Relaxed structures from a DFT study of Ge on P's site at the In core of the 30° Shockley partial in InP (F-43m)

They can include metastable forms and reference structures, such as a clean host or a free molecule. Learned potentials proposed many of the starting structures, and made any amorphous part.

The defect in the dipole's cell (GeIn288P287, charge +2, net moment 1 μB), relaxed in r2SCAN:
576
Lattice="22.3452 -20.4671 0.9988 21.172 20.4671 -0.9253 0 0 16.707" pbc="T T T"
P 13.007 9.777 -0.398
P 27.511 9.785 -0.25
In 15.436 10.617 -0.277
In 29.906 10.647 -0.342
P 15.468 13.179 -0.263
P 17.897 6.385 -0.222
P 25.142 6.376 -0.18
In 20.312 7.228 -0.183
In 27.538 7.237 -0.234
P 20.283 9.783 -0.209
In 22.695 10.631 -0.201
P 22.697 13.186 -0.173
In 17.888 14.041 -0.189
In 25.102 14.038 -0.203
P 22.809 2.966 -0.09
In 17.97 3.834 -0.146
In 25.205 3.824 -0.106
P 17.956 16.604 -0.114
P 25.127 16.592 -0.127
In 20.383 17.47 -0.08
In 15.863 0.442 0.042
In 22.946 0.415 0.046
In 30.111 0.478 0.028
P 13.524 -0.478 0.142
P 27.758 -0.451 0.07
In 20.704 -2.983 0.179
In 13.549 -3.032 0.292
In 27.984 -3.004 0.267
P 30.525 -7.241 0.404
P 32.97 -3.758 0.399
In 11.175 -6.56 0.48
In 32.945 -6.352 0.495
P 11.226 -4.047 0.491
P 8.737 -7.281 0.616
In 6.344 -3.006 0.731
In 35.423 -2.96 0.802
P 6.39 -0.444 0.864
In 4.056 0.468 0.977
P 42.934 -0.436 1.067
In 40.538 0.428 1.104
P 35.639 -0.401 1.204
P 4.408 3.001 1.234
In 6.86 3.829 1.3
P 6.921 6.385 1.42
In 35.961 3.933 1.493
P 35.974 6.469 1.549
P 9.973 -0.636 1.627
In 9.36 7.195 1.621
P 11.893 2.919 1.719
P 33.546 3.16 1.736
In 31.131 7.32 1.73
P 31.128 9.855 1.74
In 11.795 10.655 1.67
In 14.304 3.821 1.85
P 14.246 6.377 1.769
P 16.656 9.778 1.821
In 26.307 10.634 1.846
In 28.792 3.857 1.934
P 21.525 6.377 1.914
P 28.755 6.406 1.853
In 16.67 7.221 1.856
In 23.932 7.227 1.908
P 23.902 9.781 1.886
In 19.073 10.631 1.877
P 19.091 13.191 1.902
P 26.303 13.187 1.872
In 21.506 14.045 1.924
P 19.187 2.974 1.965
P 26.415 2.971 1.992
In 21.595 3.823 1.989
P 21.564 16.603 2.004
In 23.976 17.47 1.986
P 24.164 -0.446 2.146
P 31.301 -0.45 2.127
In 12.244 0.409 2.144
In 19.356 0.427 2.148
In 26.548 0.42 2.138
In 33.546 0.673 2.142
In 21.941 -16.616 2.227
P 16.954 -0.425 2.192
P 19.529 -17.482 2.265
P 22.006 -14.059 2.323
In 24.424 -13.211 2.335
In 21.994 -6.392 2.344
P 21.927 -3.837 2.273
In 17.104 -2.976 2.302
In 24.336 -2.998 2.29
In 17.214 -13.172 2.384
P 24.444 -10.652 2.371
P 17.204 -10.624 2.419
In 19.615 -9.784 2.371
In 26.866 -9.813 2.421
P 26.855 -7.251 2.394
P 19.583 -7.232 2.358
In 14.753 -6.394 2.445
P 14.71 -3.841 2.407
P 29.234 -3.844 2.382
In 31.656 -2.992 2.435
In 29.277 -6.411 2.472
In 9.959 -3.099 2.473
P 31.727 -10.694 2.568
In 12.374 -9.8 2.563
P 12.356 -7.256 2.606
P 34.164 -7.232 2.608
In 7.531 -6.434 2.714
In 36.601 -6.418 2.808
P 7.557 -3.885 2.77
In 7.821 0.429 2.796
P 36.661 -3.85 2.877
In 39.109 -3.016 2.984
P 2.967 -0.438 3.082
In 0.58 0.437 3.125
P 39.363 -0.46 3.192
In 37.002 0.42 3.245
P 8.135 2.927 3.373
P 37.116 2.984 3.538
In 10.593 3.719 3.746
P 10.585 6.304 3.731
In 34.777 7.297 3.653
In 32.345 4.011 3.83
P 32.349 6.528 3.809
In 13.001 7.203 3.839
P 13.007 9.778 3.777
In 29.919 10.671 3.842
In 27.545 7.252 3.944
P 27.521 9.802 3.929
In 15.432 10.624 3.896
P 15.46 13.19 3.907
P 15.528 2.968 3.975
P 30.02 2.989 4.008
In 17.954 3.814 4.036
P 17.89 6.37 3.956
P 25.149 6.383 3.999
In 20.305 7.224 3.995
P 20.285 9.782 3.968
In 22.697 10.636 3.976
P 22.712 13.195 4.004
In 17.885 14.034 3.993
In 25.121 14.055 3.974
P 25.186 16.616 4.049
P 22.816 2.971 4.088
In 25.21 3.831 4.073
P 17.948 16.595 4.077
In 20.371 17.46 4.103
P 27.742 -0.457 4.25
P 20.589 -0.436 4.229
In 15.664 0.425 4.241
In 22.979 0.422 4.23
In 30.102 0.43 4.215
P 23.131 -17.474 4.313
In 25.554 -16.613 4.327
In 18.346 -16.609 4.365
P 25.628 -14.057 4.427
In 20.808 -13.199 4.418
P 23.208 -7.241 4.44
In 18.38 -6.388 4.449
P 18.32 -3.836 4.384
P 25.565 -3.848 4.395
In 20.721 -2.987 4.357
In 27.981 -3.008 4.445
P 13.224 -0.433 4.369
P 18.396 -14.052 4.457
In 28.054 -13.216 4.5
P 28.089 -10.652 4.52
P 20.815 -10.642 4.457
In 16.005 -9.785 4.519
In 23.231 -9.798 4.456
P 15.976 -7.238 4.515
In 25.627 -6.407 4.471
In 13.475 -2.982 4.474
P 13.601 -10.636 4.616
In 30.517 -9.814 4.636
P 30.529 -7.236 4.579
P 32.983 -3.758 4.569
In 32.95 -6.353 4.671
In 11.111 -6.347 4.667
P 11.056 -3.76 4.684
P 8.73 -7.248 4.797
In 6.431 -2.999 4.9
In 35.449 -3.011 4.967
P 6.733 -0.44 4.989
In 4.288 0.427 5.121
P 35.796 -0.467 5.33
P 42.89 -0.446 5.26
In 40.515 0.436 5.312
In 33.56 0.673 5.321
P 4.444 2.981 5.399
In 6.884 3.813 5.457
In 35.982 3.932 5.637
P 6.932 6.375 5.583
P 35.982 6.468 5.724
In 9.364 7.196 5.789
In 11.796 10.655 5.846
P 11.842 2.884 5.926
P 33.579 3.135 5.872
P 14.231 6.354 5.949
In 31.136 7.307 5.917
P 31.13 9.845 5.919
In 14.274 3.79 6.038
P 28.757 6.402 6.027
In 16.658 7.209 6.029
P 16.651 9.77 5.991
In 26.302 10.631 6.023
P 19.19 2.975 6.139
In 28.802 3.851 6.08
P 21.524 6.379 6.09
In 23.93 7.229 6.083
P 23.899 9.781 6.064
In 19.069 10.625 6.053
P 19.092 13.186 6.079
P 26.295 13.182 6.056
In 21.507 14.043 6.097
In 23.981 17.478 6.147
P 26.423 2.97 6.168
In 21.596 3.826 6.163
P 21.569 16.602 6.176
P 16.971 -0.434 6.289
P 24.177 -0.442 6.34
P 31.46 -0.4 6.279
In 19.364 0.426 6.286
In 26.566 0.42 6.334
P 19.524 -17.476 6.443
In 21.937 -16.609 6.408
P 22.004 -14.053 6.501
In 24.42 -13.198 6.513
P 24.446 -10.641 6.547
P 19.584 -7.229 6.542
In 21.996 -6.391 6.525
P 14.71 -3.851 6.533
P 21.93 -3.835 6.459
In 17.102 -2.984 6.458
In 24.34 -2.995 6.47
In 17.221 -13.17 6.558
P 17.206 -10.622 6.603
In 19.618 -9.783 6.551
In 26.869 -9.804 6.6
P 26.865 -7.24 6.57
In 14.758 -6.402 6.601
In 29.288 -6.399 6.648
P 29.258 -3.827 6.553
In 31.68 -2.957 6.6
In 12.104 0.402 6.565
P 31.728 -10.694 6.742
In 12.372 -9.804 6.695
P 12.358 -7.262 6.693
P 34.163 -7.232 6.786
In 7.523 -6.445 6.906
In 9.924 -3.098 6.914
In 36.601 -6.425 6.992
P 7.525 -3.9 6.993
P 36.658 -3.856 7.066
In 39.1 -3.006 7.17
P 3.002 -0.428 7.175
In 7.678 0.445 7.224
In 0.61 0.438 7.253
P 39.317 -0.444 7.389
In 36.957 0.486 7.429
P 8.089 2.962 7.575
P 9.931 -0.626 7.739
P 37.115 3.023 7.713
In 34.771 7.318 7.82
In 10.56 3.737 7.942
P 10.574 6.315 7.909
In 32.359 3.927 7.98
P 32.369 6.465 7.977
In 12.996 7.204 8.015
P 13.006 9.777 7.952
In 29.905 10.648 8.018
P 15.556 2.974 8.149
P 17.894 6.386 8.132
In 27.537 7.237 8.117
P 20.282 9.784 8.147
P 27.51 9.786 8.104
In 15.435 10.615 8.07
P 15.467 13.177 8.08
P 30.013 3.004 8.18
In 17.967 3.836 8.208
In 25.205 3.827 8.244
P 25.14 6.378 8.174
In 20.31 7.23 8.171
In 22.693 10.632 8.155
P 22.695 13.187 8.185
In 17.887 14.041 8.168
In 25.1 14.039 8.153
P 25.125 16.593 8.231
In 30.205 0.467 8.35
P 22.809 2.968 8.264
P 17.953 16.604 8.254
In 20.383 17.469 8.278
P 20.545 -0.43 8.409
P 27.831 -0.444 8.416
In 15.86 0.442 8.395
In 22.947 0.417 8.405
P 23.141 -17.474 8.481
In 18.358 -16.6 8.548
In 25.566 -16.615 8.487
In 20.705 -2.982 8.533
P 13.522 -0.479 8.496
P 25.632 -14.058 8.593
P 18.4 -14.046 8.636
In 20.812 -13.195 8.598
P 20.821 -10.639 8.634
In 23.236 -9.795 8.635
P 23.218 -7.237 8.616
In 18.366 -6.381 8.627
In 25.635 -6.399 8.647
P 18.298 -3.827 8.562
P 25.582 -3.839 8.569
In 13.548 -3.032 8.646
In 27.999 -3.001 8.615
In 28.062 -13.228 8.667
P 28.09 -10.661 8.694
In 15.991 -9.777 8.695
P 15.957 -7.226 8.695
P 32.971 -3.762 8.745
P 13.575 -10.605 8.79
In 30.516 -9.82 8.812
P 30.526 -7.241 8.756
In 11.174 -6.56 8.835
P 11.225 -4.047 8.845
In 32.946 -6.359 8.851
P 8.736 -7.281 8.973
In 6.343 -3.005 9.088
In 35.43 -3.018 9.153
P 6.389 -0.443 9.221
In 4.055 0.467 9.337
P 42.948 -0.438 9.422
P 35.743 -0.453 9.468
In 40.56 0.434 9.476
P 4.405 3.001 9.589
In 6.859 3.827 9.654
In 35.994 3.954 9.826
P 6.919 6.383 9.774
P 35.978 6.484 9.889
P 9.973 -0.636 9.983
In 9.358 7.19 9.974
In 11.792 10.645 10.023
In 33.61 0.653 10.083
P 11.892 2.919 10.072
P 33.58 3.148 10.085
P 14.244 6.378 10.122
In 31.144 7.295 10.072
P 31.134 9.834 10.089
In 14.302 3.822 10.203
P 28.76 6.404 10.2
In 16.667 7.224 10.209
P 16.652 9.782 10.174
P 23.901 9.782 10.241
In 19.07 10.634 10.232
In 26.305 10.634 10.2
P 26.302 13.187 10.227
P 19.185 2.975 10.318
P 26.42 2.969 10.337
In 21.593 3.825 10.341
In 28.794 3.856 10.263
P 21.523 6.378 10.268
In 23.93 7.229 10.262
P 19.086 13.194 10.261
In 21.501 14.046 10.28
In 23.971 17.47 10.343
P 21.558 16.605 10.365
P 16.952 -0.425 10.545
P 24.19 -0.442 10.492
P 31.408 -0.438 10.507
In 12.243 0.409 10.498
In 19.352 0.428 10.502
In 26.582 0.419 10.476
P 19.535 -17.474 10.621
In 21.948 -16.613 10.582
P 21.933 -3.833 10.625
In 24.344 -2.994 10.64
P 22.009 -14.055 10.678
In 17.223 -13.166 10.735
In 24.427 -13.208 10.688
P 24.446 -10.648 10.724
In 19.618 -9.78 10.723
P 19.587 -7.228 10.71
P 26.859 -7.246 10.747
In 21.999 -6.388 10.696
P 29.247 -3.836 10.733
In 17.104 -2.977 10.655
P 17.207 -10.619 10.77
In 26.868 -9.81 10.773
In 14.753 -6.396 10.798
In 29.281 -6.409 10.826
P 14.71 -3.843 10.761
In 9.96 -3.099 10.827
In 31.679 -3.012 10.802
P 31.723 -10.701 10.921
In 12.375 -9.805 10.915
P 12.356 -7.26 10.959
P 34.157 -7.245 10.963
In 7.53 -6.433 11.069
P 7.557 -3.884 11.125
In 36.598 -6.44 11.159
P 36.645 -3.885 11.237
In 7.821 0.428 11.152
In 39.077 -3.005 11.341
P 2.96 -0.438 11.441
P 39.332 -0.444 11.527
In 0.571 0.436 11.491
In 36.983 0.498 11.594
P 8.135 2.926 11.727
P 37.131 3.048 11.884
In 34.783 7.287 12.009
In 10.593 3.718 12.1
P 10.584 6.302 12.085
P 13.004 9.776 12.132
In 32.329 3.973 12.185
P 32.359 6.495 12.153
In 13 7.202 12.193
In 29.923 10.663 12.188
P 15.528 2.969 12.329
P 17.888 6.373 12.31
P 25.15 6.382 12.348
In 20.304 7.225 12.349
In 27.546 7.249 12.292
P 20.283 9.783 12.322
P 27.523 9.799 12.279
In 15.43 10.625 12.254
In 22.695 10.636 12.33
P 15.452 13.189 12.269
In 17.873 14.045 12.347
In 25.119 14.055 12.328
P 22.817 2.97 12.436
P 29.997 3.002 12.357
In 17.953 3.816 12.39
In 25.21 3.83 12.419
P 22.711 13.195 12.358
P 17.928 16.608 12.432
P 25.185 16.615 12.403
In 20.354 17.466 12.458
P 27.773 -0.456 12.59
P 20.592 -0.436 12.576
In 15.663 0.425 12.595
In 22.983 0.421 12.57
In 30.127 0.461 12.562
P 23.126 -17.475 12.671
In 18.365 -16.582 12.723
In 25.55 -16.617 12.683
P 18.321 -3.836 12.737
P 25.571 -3.844 12.747
In 20.722 -2.987 12.708
P 13.223 -0.434 12.723
P 25.623 -14.061 12.782
P 18.404 -14.03 12.814
In 20.816 -13.187 12.773
P 20.819 -10.632 12.811
In 23.235 -9.793 12.809
P 23.212 -7.236 12.793
In 18.38 -6.388 12.802
In 25.63 -6.403 12.825
In 13.476 -2.983 12.827
In 27.99 -3.01 12.799
In 28.049 -13.223 12.853
P 28.079 -10.662 12.874
In 16.005 -9.787 12.872
P 30.508 -7.259 12.935
P 15.976 -7.24 12.868
P 32.946 -3.815 12.934
P 13.601 -10.645 12.968
In 30.506 -9.831 12.99
In 11.112 -6.351 13.02
In 32.927 -6.391 13.03
P 11.057 -3.763 13.038
P 8.733 -7.255 13.148
In 6.43 -2.998 13.254
In 35.398 -3.032 13.315
P 6.73 -0.44 13.344
In 4.285 0.426 13.477
Ge 35.675 -0.468 13.602
P 42.854 -0.44 13.617
In 40.462 0.43 13.677
P 4.443 2.979 13.754
In 6.883 3.811 13.811
P 6.93 6.373 13.937
In 35.976 3.924 14.015
In 33.498 0.691 14.13
P 35.978 6.465 14.085
In 9.363 7.192 14.144
In 11.793 10.65 14.203
P 11.843 2.884 14.28
P 33.54 3.188 14.27
P 14.231 6.354 14.304
In 31.141 7.299 14.261
P 16.649 9.772 14.348
P 31.132 9.838 14.265
In 14.275 3.791 14.392
In 28.786 3.86 14.444
P 21.526 6.377 14.441
P 28.757 6.406 14.377
In 16.657 7.211 14.385
In 23.932 7.226 14.435
P 23.9 9.779 14.415
In 19.068 10.628 14.406
In 26.304 10.629 14.374
P 19.089 13.189 14.428
P 26.296 13.179 14.408
In 21.504 14.045 14.45
P 19.192 2.974 14.491
P 26.413 2.968 14.516
In 21.599 3.824 14.514
P 21.566 16.604 14.524
In 23.978 17.478 14.498
P 16.972 -0.435 14.641
In 19.366 0.426 14.635
P 24.171 -0.445 14.681
P 31.333 -0.422 14.688
In 26.559 0.417 14.668
P 19.512 -17.478 14.804
In 21.927 -16.613 14.766
P 21.929 -3.836 14.811
In 17.103 -2.985 14.811
In 24.339 -2.997 14.821
P 22.001 -14.056 14.856
In 17.216 -13.169 14.917
In 24.417 -13.202 14.868
P 24.442 -10.644 14.901
In 19.616 -9.782 14.906
P 19.583 -7.229 14.896
P 26.856 -7.246 14.926
In 21.995 -6.391 14.878
P 14.71 -3.852 14.887
P 29.243 -3.837 14.914
In 12.106 0.402 14.918
P 17.204 -10.621 14.958
In 12.375 -9.811 15.049
In 26.865 -9.809 14.955
P 12.359 -7.267 15.047
In 14.758 -6.404 14.955
In 29.279 -6.408 15.005
In 31.668 -2.981 14.966
P 31.725 -10.7 15.096
P 34.159 -7.242 15.144
In 7.524 -6.448 15.256
P 7.527 -3.903 15.345
In 9.925 -3.099 15.266
In 36.595 -6.421 15.359
P 36.634 -3.863 15.431
In 39.067 -2.994 15.525
P 2.991 -0.427 15.528
In 0.595 0.436 15.603
In 7.679 0.445 15.576
P 39.243 -0.43 15.758
In 36.843 0.488 15.789
P 8.091 2.962 15.928
P 9.932 -0.627 16.091
P 37.103 3.026 16.096
In 34.77 7.313 16.187
In 10.561 3.738 16.296
P 10.575 6.316 16.264
P 32.354 6.5 16.345
In 32.322 3.969 16.376
In 12.997 7.204 16.37
P 15.558 2.974 16.502
P 29.985 3.015 16.542
P 23.138 -17.476 16.835
In 25.562 -16.616 16.841
P 20.544 -0.432 16.759
In 18.34 -16.6 16.907
P 25.631 -14.06 16.947
P 18.297 -3.827 16.916
P 25.569 -3.846 16.925
P 18.396 -14.046 16.992
In 20.807 -13.197 16.952
In 28.06 -13.229 17.02
P 28.089 -10.663 17.048
P 20.818 -10.641 16.989
In 23.233 -9.798 16.989
P 23.212 -7.241 16.971
In 18.366 -6.382 16.981
In 25.628 -6.405 17.002
P 13.576 -10.607 17.148
In 15.99 -9.777 17.051
P 15.956 -7.226 17.05
In 30.515 -9.82 17.165
